Ba2LiAg3Sn4 in P-4m2 / BEEF-vdW / ΔEf -0.4 eV atom⁻¹
Co2NiCu in P21/m / DFT (r2SCAN) (remark: doubtful: it includes the strain energy of another functional's geometry) / ΔEf 0.1 eV atom⁻¹
Ti2Zn3Rh3 in R-3m / DFT (r2SCAN) / ΔEf -0.5 eV atom⁻¹
cesium hexafluoroplatinate(IV) (Cs2PtF6) in P-3m1 / rev-vdW-DF2 / ΔEf -2.3 eV atom⁻¹